Calculated properties

Compound, Symmetry, Case, Functional, Remark, Result
As4N3NaO6, P6/mmm, -, r²SCAN+D3(BJ), -, direction-averaged hole mass mh (harmonic mean) 1.792 m_e; optical transition energy (median) 7.565 eV
CMgN2, R-3m, -, SCAN+rVV10, -, direction-averaged hole mass mh (harmonic mean) 1.161 m_e
HfO6Sr2Ti, I4/m, shear strain of +4.5% between the [001] and [110] directions, DFT-HSE06, doubtful, direction-averaged hole mass mh (harmonic mean) 1.647 m_e
CO, Pnma, pressure: 0.5 GPa, HSE06+D3, doubtful, direction-averaged hole mass mh (harmonic mean) 4.541 m_e